When KLi₂SbS₄ (space group I-42m, #121) (under +4.5% shear between [110] and [001]) is calculated with HSE, the calculated VBM–CBM gap is 3.3 eV.

We ran DFT-LDA on Pt₃Pd₃Ag₃CdIn₂ (space group Cmm2, #35) and found that its calculated VBM–CBM gap is 0.0 eV.

When ZnSiAs₂ (space group R3m, #160) (under an applied pressure of 6 GPa) is calculated with HSE, the calculated VBM–CBM gap is 0.0 eV. Experiment gives ZnSiAs2 (chalcopyrite, I-42d) at ambient pressure a band gap of 1.74 eV (300 K).

When ScVO2Cl2 (space group Pmm2) is calculated with rev-vdW-DF2, the magnetization M is 0.3 Bohr magnetons per atom.

When Sr₃CaCl₄Br₄ (space group Cm, #8) is calculated with SevenNet-l3i5 (machine-learned potential), the transverse sound velocity vt of the polycrystalline aggregate is 1.659 km/s and the elastic Debye temperature θD is 172.0 K.

When Zn₃Y₆Al₂In (space group Immm, #71) is calculated with PET-OMat-S (machine-learned potential), the Hill shear modulus is 34.77 GPa, the aggregate Young's modulus Y (VRH) is 87.39 GPa, the Poisson's ratio (Hill) is 0.257, the longitudinal wave speed cL in a polycrystal is 4.506 km/s, the transverse sound velocity vt of the polycrystalline aggregate is 2.578 km/s and the elastic Debye temperature θD is 296.6 K.

When NbPt₂Ni (space group I-4m2, #119) is calculated with HSE, the V/N is 14 Å^3/atom.

When Al₃GaP₂Sb₂ (space group C2, #5) is calculated with r²SCAN, the V/N is 24 Å^3/atom.

We ran B3LYP on rock-salt PbSe (space group Fm-3m) (-3.6% uniaxial strain along [111], other dimensions held) and found that its calculated direct gap Eg,dir is 1.334 eV, its strain energy is 9.834 meV per atom and its longitudinal stress in uniaxial tension (+) or compression (−) is -2.668 GPa. As measured, unstrained PbSe (rocksalt, Fm-3m) has a smallest direct gap of 0.29 eV (300 K, direct).

When BaMoN2 (space group P4/nmm) is calculated with MS-B86bl, the V/N is 17 Å^3/atom.

We ran r²SCAN on Cs₂LiBiCl₆ (space group Fm-3m, #225) (constrained to the Cs₂LiYCl₆ lattice) and found that its calculated direct gap Eg,dir is 4.444 eV.

When Ti₄N (space group Pm-3m, #221) is calculated with r²SCAN, the density of states within about 0.2 eV of the Fermi energy is 0.925 states/eV per atom, the Hill shear modulus is 87.96 GPa, the aggregate Young's modulus Y (VRH) is 224.3 GPa, the second-order elastic constant C11 is 268.5 GPa, the second-order elastic constant C12 is 115.2 GPa and the second-order elastic constant C44 is 96.42 GPa.

When Ag₂Ga₂SSe₃ (space group C2, #5) ((001) plane strained biaxially by +1.6%) is calculated with GGA-PBEsol (remark: without LO-TO splitting), the ω_max(Γ) is 320 cm⁻¹.

We ran PBEsol+DMFT on Pt2Mo-type MoNi₂ ((001) plane strained biaxially by -4.5%) and found that its maximum PM-phase persistent d-shell moment is 0.057 μ_B, its maximum instantaneous local moment of a d shell is 1.759 μ_B and its m*/m_band is 1.293.

When HfIrAuIn (space group F-43m, #216) (constrained to the HfIrCuIn lattice) is calculated with HSE, the density of states within about 0.2 eV of the Fermi energy is 0.416 states/eV per atom and the average electron speed at the Fermi level is 6.471 10⁵ m/s.

We ran RS-DDH+SOC on SrGa₂H₆ (space group R3m, #160) (constrained to the RaGa₂H₆ lattice) and found that its calculated direct gap Eg,dir is 3.802 eV.